Simulation summary

am-InGaZnO₄, O atom (neighbours Ga at 1.85 Å (which has 4 O), Zn at 1.89 Å (3 O), Zn at 1.97 Å (4 O); 2.65 Å from the defect) at interstitial H (charge 0; as H on metal; nearest metals Zn at 1.7 Å, Zn at 1.7 Å, Ga at 3.1 Å, Ga at 3.2 Å and Zn at 3.4 Å) by LAK on r²SCAN geometries (remark: a learned potential made the glass; the structure isn't a minimum in HSE06; this form is never the stable one in HSE06) → net s spin on the atom (in its PAW sphere) 0.002 electrons, net p spin on the atom (in its PAW sphere) 0.077 electrons
amorphous In-Ga oxide (In:Ga = 1:5), In atom (neighbours O at 2.06, 2.08, 2.10 and 2.27 Å; nearest metal Ga at 3.02 Å; 1.94 Å from the defect) at an O vacancy (charge +1; the missing O was bonded to 1 In and 2 Ga; nearest metals Ga at 1.7 Å, In at 1.9 Å, Ga at 2.3 Å, Ga at 3.2 Å and Ga at 3.4 Å) by DFT (r2SCAN) (remark: a learned potential made the glass; this form is never the stable one in HSE06) → net s spin on the atom (in its PAW sphere) 0.039 electrons, net p spin on the atom (in its PAW sphere) 0.035 electrons, net d spin on the atom (in its PAW sphere) 0.018 electrons
amorphous multicomponent oxide with In, Ga and Zn cations in a mole ratio of 5:1:3, In atom (neighbours O at 2.03, 2.12, 2.20, 2.22 and 2.25 Å; nearest metal Zn at 3.14 Å; 2.03 Å from the defect) at an O vacancy holding one H (charge 0; as H on metal; the missing O was bonded to 2 In, 1 Ga and 1 Zn; nearest metals In at 2.0 Å, In at 2.0 Å, In at 2.6 Å, In at 3.3 Å and Ga at 3.5 Å) by HSE06 on r²SCAN geometries (remark: a learned potential made the glass; the structure isn't a minimum in HSE06; it may ionize in a larger cell; this form is never the stable one in HSE06) → net s spin on the atom (in its PAW sphere) 0.036 electrons, net p spin on the atom (in its PAW sphere) 0.027 electrons, net d spin on the atom (in its PAW sphere) 0.010 electrons
amorphous GaZnO_x (Ga/Zn = 2/1), Ga atom (neighbours O at 1.83, 1.84 and 1.97 Å; nearest metal Zn at 2.70 Å; 1.96 Å from the defect) with the most spin in its sphere at an O vacancy (charge +1; the missing O was bonded to 3 Ga; nearest metals Ga at 1.5 Å, Ga at 2.0 Å, Ga at 2.9 Å, Zn at 3.4 Å and Ga at 3.5 Å) by LAK on r²SCAN geometries (remark: a learned potential made the glass; this form is never the stable one in HSE06) → net s spin on the atom (in its PAW sphere) 0.057 electrons, net p spin on the atom (in its PAW sphere) 0.088 electrons, net d spin on the atom (in its PAW sphere) 0.011 electrons
amorphous multicomponent oxide with In, Ga and Zn cations in a mole ratio of 4:2:3, In atom (neighbours O at 2.15, 2.17, 2.18, 2.20, 2.22 and 2.25 Å; nearest metal Zn at 2.98 Å; 4.58 Å from the defect) at interstitial H (charge 0; as H on metal; nearest metals Zn at 1.8 Å, Ga at 2.6 Å, Zn at 2.8 Å, In at 2.8 Å and In at 3.1 Å) by DFT (r2SCAN) (remark: a learned potential made the glass; the structure isn't a minimum in HSE06; this form is never the stable one in HSE06) → net s spin on the atom (in its PAW sphere) 0.002 electrons, net p spin on the atom (in its PAW sphere) 0.004 electrons, net d spin on the atom (in its PAW sphere) 0.002 electrons
amorphous InGaO_x (In/Ga = 2/1), In atom (neighbours O at 2.11, 2.13, 2.13 and 2.19 Å; nearest metal In at 3.25 Å; 2.06 Å from the defect) with the most spin in its sphere at an O vacancy (charge +1; the missing O was bonded to 4 In; nearest metals In at 2.1 Å, In at 2.1 Å, In at 2.4 Å, In at 2.4 Å and Ga at 3.8 Å) by DFT (r2SCAN) (remark: a learned potential made the glass; it may ionize in a larger cell) → net s spin on the atom (in its PAW sphere) 0.058 electrons, net p spin on the atom (in its PAW sphere) 0.042 electrons, net d spin on the atom (in its PAW sphere) 0.010 electrons
amorphous InZnO_x (In/Zn = 1/1), Zn atom (neighbours O at 1.87, 1.93 and 2.12 Å; nearest metal In at 2.90 Å; 2.32 Å from the defect) at an O vacancy holding one H (charge 0; as H on metal; the missing O was bonded to 2 In and 2 Zn; nearest metals In at 2.0 Å, Zn at 2.1 Å, In at 2.2 Å, Zn at 2.3 Å and Zn at 3.0 Å) by LAK on r²SCAN geometries (remark: a learned potential made the glass; it may ionize in a larger cell; this form is never the stable one in HSE06) → net s spin on the atom (in its PAW sphere) 0.026 electrons, net p spin on the atom (in its PAW sphere) 0.041 electrons, net d spin on the atom (in its PAW sphere) 0.016 electrons
amorphous GaZnO_x (Ga/Zn = 5/1), O atom (neighbours Ga at 1.88 Å (which has 4 O), Ga at 1.92 Å (3 O), Ga at 1.92 Å (5 O); 2.74 Å from the defect) at an O vacancy (charge +1; the missing O was bonded to 2 Ga and 1 Zn; nearest metals Ga at 1.6 Å, Zn at 2.0 Å, Ga at 2.5 Å, Ga at 2.8 Å and Ga at 3.2 Å) by DFT (r2SCAN) (remark: a learned potential made the glass; this form is never the stable one in HSE06) → net s spin on the atom (in its PAW sphere) 0.008 electrons, net p spin on the atom (in its PAW sphere) 0.051 electrons
amorphous multicomponent oxide with In, Ga and Zn cations in a mole ratio of 1:3:6, O atom (neighbours Zn at 1.91 Å (which has 3 O), Zn at 1.93 Å (4 O), Zn at 2.00 Å (4 O), Zn at 2.01 Å (3 O); 3.84 Å from the defect) at an O vacancy holding one H (charge 0; as H on metal; the missing O was bonded to 1 Ga and 3 Zn; nearest metals Zn at 1.8 Å, Ga at 1.9 Å, Zn at 2.2 Å, Zn at 2.7 Å and Zn at 3.5 Å) by DFT (r2SCAN) (remark: a learned potential made the glass; it may ionize in a larger cell; this form is never the stable one in HSE06) → net s spin on the atom (in its PAW sphere) 0.010 electrons, net p spin on the atom (in its PAW sphere) 0.063 electrons
amorphous In-Ga-Zn oxide (In:Ga:Zn = 1:2:1), Zn atom (neighbours O at 1.84, 1.92 and 1.93 Å; nearest metal Ga at 3.06 Å; 2.03 Å from the defect) at an O vacancy (charge +1; the missing O was bonded to 1 In, 1 Ga and 1 Zn; nearest metals Ga at 1.9 Å, Zn at 2.0 Å, In at 2.9 Å, Ga at 3.1 Å and Ga at 3.2 Å) by HSE06 on r²SCAN geometries (remark: a learned potential made the glass; this form is never the stable one in HSE06) → net s spin on the atom (in its PAW sphere) 0.011 electrons, net p spin on the atom (in its PAW sphere) 0.025 electrons, net d spin on the atom (in its PAW sphere) 0.012 electrons
am-Ga₂O₃, Ga atom (neighbours O at 1.82, 1.90, 1.92 and 1.96 Å; H at 1.75 Å; nearest metal Ga at 2.86 Å; 1.75 Å from the defect) at interstitial H (charge 0; as H on metal; nearest metals Ga at 1.8 Å, Ga at 2.2 Å, Ga at 2.6 Å, Ga at 2.8 Å and Ga at 3.4 Å) by HSE06 on r²SCAN geometries (remark: a learned potential made the glass; this form is never the stable one in HSE06) → net s spin on the atom (in its PAW sphere) -0.011 electrons, net p spin on the atom (in its PAW sphere) 0.010 electrons, net d spin on the atom (in its PAW sphere) 0.026 electrons
amorphous Ga-Zn oxide (Ga:Zn = 1:2), Zn atom (neighbours O at 1.87, 1.87, 1.99 and 2.38 Å; nearest metal Zn at 2.75 Å; 4.68 Å from the defect) at an O vacancy (charge +1; the missing O was bonded to 1 Ga and 2 Zn; nearest metals Ga at 1.9 Å, Zn at 2.2 Å, Zn at 2.3 Å, Zn at 3.3 Å and Zn at 3.4 Å) by HSE06 on r²SCAN geometries (remark: a learned potential made the glass; this form is never the stable one in HSE06) → net s spin on the atom (in its PAW sphere) 0.006 electrons, net p spin on the atom (in its PAW sphere) 0.004 electrons, net d spin on the atom (in its PAW sphere) 0.000 electrons